Computed values

Calculations on Ti located at the Σ7 (321)[-111] symmetrical tilt grain boundary in body-centred cubic Mo (1 solute atom per 0.93 nm²) with RPBE (remark: only its sign in r2SCAN was checked against measurements) yield an effect of solute on work of separation, per solute atom, Rice-Wang (positive = cohesion-enhancing, negative = embrittling), ground-state solute site on either fracture surface of -0.04 eV.
Calculations on an O atom (bonded to 2 In and 1 Ga; 3.61 Å from the defect) at interstitial H (charge -1; as a hydroxyl; nearest metals In at 2.6 Å, In at 2.8 Å, In at 2.8 Å, In at 2.9 Å and Ga at 3.0 Å) in a-InGaO (In:Ga = 3:1) with DFT (r2SCAN) (remark: such values missed their lab check; a learned potential made the glass; the structure isn't a minimum in HSE06; it may ionize in a larger cell; metals trap two of the electrons, and in HSE06 such forms are almost never as stable as charge +1; includes a lasting rearrangement of the glass) yield a ¹⁷O quadrupole coupling constant (C_Q) of 5.60 MHz and a η_Q of 0.67.
With rev-vdW-DF2, we obtain for the band of the antisymmetric deformation of CH3 bonded to Si (6 modes per cell) at the reacting site after the step N-H* + SiMe3(NMe2) → N-SiMe3* + HNMe2 on silicon (100)-(2×1) surface with one NH2 group and one hydrogen atom per dimer and the groups lined up on one side of the row (cell covering 1.2 square nanometres) (remark: not checked against measurements; the product may have lower forms) an infrared intensity per cell for polarization perpendicular to the surface of 8.4 km/mol.
Calculations on a single C adatom on clean MgO(100) with DFT (PBEsol) (remark: not checked against measurements) yield an adsorption energy relative to the free atom (negative = bound) of -3.092 eV.
Calculations on the reaction [C4H12NSi]* + Ru(dmbd)(CO)3 → [C4H12NSi]Ru(dmbd)(CO)2* + CO (Ru(dmbd)(CO)3 = tricarbonyl(2,3-dimethylbutadiene)ruthenium) at a full inhibitor layer of bis(dimethylamino)dimethylsilane (bound by SiMe2(NMe2)2 + H* → SiC4H12N* + C2H7N; 0.7 per nm²) on SiOCH model surface of methylated a-SiO2 (2.8 Si-CH3/nm², 1.4 OH/nm²) (1.45 nm² periodic slab, gas held at 10 Pa) with transition-state theory on r2SCAN+rVV10 (remark: not checked against measurements; an unconfirmed saddle; one patch of a glass that a learned potential made; the slab may have a lower form; with estimated vibrations) yield a k_B T² d ln k/dT for the reaction from the adsorbed state at 250 °C of 1.73 eV, a log10 of the prefactor of the reaction from the adsorbed state in s⁻¹ at 250 °C of 11.9, a lg(k/s⁻¹) for the reaction starting from the adsorbed state, 250 °C of -4.8, a log10(k_rev/s⁻¹) at 250 °C of 8.2 and a base-10 logarithm of the reactive sticking coefficient, 250 °C of -18.4.
With B2GP-PLYP-D3(BJ)//ωB97X-D3(BJ), we obtain for gaseous Mo(acac)⁻ (quintet, anion of: (acetylacetonato)molybdenum) (remark: the triplet is spin-contaminated, so the true gap may differ much; a ground state's spin is unsure) a triplet–quintet electronic energy gap, E(triplet) − E(quintet) of 0.11 eV.
With DD-RSH-CAM, we obtain for Nb_Te in paratellurite (tellurium dioxide) a Nb–O nearest-neighbour bond length for charge +1 of 1.75 Å, a Nb dopant offset from the lattice site at q = +1 of 0.24 Å, a Nb–O nearest-neighbour bond length for charge -1 of 1.77 Å and a Nb dopant offset from the lattice site at q = -1 of 0.14 Å.
With r2SCAN ΔSCF, we obtain for an In atom (with a share of the trapped electrons; neighbours O at 2.14, 2.20, 2.23 and 2.23 Å; nearest metal Zn at 2.58 Å; 1.97 Å from the defect) at an O vacancy holding one H (charge -1; as H on metal; the missing O was bonded to 1 In, 1 Ga and 1 Zn; nearest metals Zn at 1.6 Å, In at 2.0 Å, Ga at 2.5 Å, Zn at 3.1 Å and Zn at 3.5 Å) in amorphous InGaZnO4 quenched at 270 K/ps (remark: not checked against measurements; a learned potential made the glass; it may ionize in a larger cell; metals trap two of the electrons, and in HSE06 such forms are almost never as stable as charge +1; includes a lasting rearrangement of the glass; without the cell's charged background, about 0.2 eV higher per unit of positive charge) a ΔBE(In 3d) relative to the In mean in the defect-free film of -0.72 eV.